First-principles data

formula, system, method, remark, result
gaseous ReO2H, name: hydridodioxorhenium, ωB97X-D3(BJ), a ground state's spin is unsure, r(Re-O) (center to ligand) 1.693 angstrom; Re–H interatomic distance 1.686 angstrom; H–Re–O angle 114 degrees; θ_O-Re-O 128 degrees
the gas-phase reaction BMe3(AsH3) → BMe3 + AsH3, -, ωB97M(2)//PBE0-D3(BJ), this method missed its lab check; a ligand is only loosely held, bond dissociation enthalpy at 298 K 2.9 kJ mol⁻¹
gas-phase dissociation BCl2(OEt)⁻ → BCl2 + OEt⁻, -, ωB97M-V//ωB97X-D3(BJ), not checked against measurements; the ion is at best metastable; a dipole-bound anion wouldn't show in this basis, dissociation energy at 0 K 3.90 eV
solid Al(NMe3)H3, "molecular crystal, space group R3m, 1 formula unit per primitive cell, hypothetical packing copied from the Ga analogue", r2SCAN+rVV10//rev-vdW-DF2, the same calculation in rev-vdW-DF2 missed its lab check on differences between like compounds; the crystal has an imaginary mode, electronic energy change on sublimation (no vibrational terms) 71.4 kJ mol⁻¹; enthalpy change on sublimation at 298 K 67.5 kJ mol⁻¹
bare C54-phase TiSi2(001), "C atom (in C4F5; bonded to 2 C, and to Ti of the surface) of reacted octafluorocyclobutane (split into F (on Ti), C4F5 (on Ti) and 2 × F (on Si and Ti)), coverage 0.64 per nm²", RPBE ΔSCF on r2SCAN+rVV10 geometries, "not checked against measurements; the thin slab distorts; the surface is metastable, as it has a lower form; other products may be lower", "core-level C 1s binding-energy shift (relative to C bonded to 2 F and 2 C in gaseous C4F8, after adding the adsorbate-free surface's work function) -9.74 eV"
"orthorhombic antipolar ZrO2 (space group No. 61, Pbca) containing calcium on 6.25% of its cation sites and charge-balancing oxygen vacancies on 3.12% of its O sites", "stress-free, one quasi-random Zr30Ca2O62 cell", PBEsol, not checked against measurements, shortest lattice parameter of the pseudocubic cell 5.023 angstrom; intermediate pseudocubic lattice parameter 5.111 angstrom; pseudocubic long-axis length 5.262 angstrom
the reaction CH3CH(CH3)NC(CH3)N* → CH3C(CH3)NC(CH3)N* + H* on Al/Ni-terminated NiAl(110), -, r2SCAN+rVV10//rev-vdW-DF2, the same calculation in rev-vdW-DF2 missed its lab check, activation energy from the adsorbed reactant 0.98 eV
the aqueous cleavage of the Si-N bond of Si(OH)3-N(SiH3)2 (a cluster model of silicon nitride) by HF2⁻, "3 further explicit waters, etchant at 1 mol/L, associative path", PBE0-D3(BJ)/SMD//B3LYP-D4, this method missed its lab check; the change with temperature is unreliable; ωB97M-V's Si-N barriers are far below those from measured etch rates, log10 of the pseudo-first-order Eyring rate constant per bond in s⁻¹ at 80 °C and 1 mol/L etchant 1.3
β-Si3N4(0001) with 6.0 NH2 and 6.0 NH per nm², "reaction N-H* + WF6 → N-WF5* + HF (first ligand exchange), 1.50 nm² cell", r2SCAN+rVV10, other bonds change too, TS distance between the W and N atoms that become bonded 1.90 angstrom; transition-state interatomic distance of the N–H bond broken in the reaction 1.08 angstrom; transition-state interatomic distance of the W–F bond broken in the reaction 2.56 angstrom; lower-bound estimate of the transition structure's imaginary frequency 188 1/cm
H⁻ production by DEA to gas-phase ReH2 with ReH as the neutral fragment, -, r2SCAN-D4//ωB97X-D3(BJ), not checked against measurements; a ground state's spin is unsure, thermochemical threshold at 0 K 2.17 eV
I-substituted CoSi2(110) (one Co replaced in the terminating Co/Si plane), I relaxes off the site, rev-vdW-DF2, -, height of I relative to the top atomic plane of the clean surface 1.85 angstrom; deviation of the iodine atom from the regular lattice position 2.38 angstrom; minimum I–Si interatomic distance 2.66 angstrom; net charge on iodine (Bader partitioning) -0.34 e; maximum relaxation distance of any host atom 0.44 angstrom
"a-SiCN:H (39 at.% H, Si36N22C28H54)", "one He atom, at one cell's bottleneck, centred 1.96 Å from the nearest atom of the undisturbed glass, closest contact He to H 2.09 Å", PBE0-D3(BJ) on r2SCAN+rVV10 geometries, not checked against measurements; the glass is a bond-switching model, "permeation barrier (highest point on the lowest-barrier path through the glass, relative to the free gas) 0.07 eV; diffusion activation energy E_D (maximum along the most favourable pathway through the glass, measured from the most stable site) 0.10 eV"